Simulation summary

LDA run on monoclinic Al2GeSiO7 [Cm, #8], (010) surface, film thickness 11.8 Å finished: calculated bandgap = 2.8 eV
PW91 run on hexagonal Cu3Ga [P6_3/mmc, #194], (0001) surface, film thickness 8.5 Å finished: calculated bandgap = 0.0 eV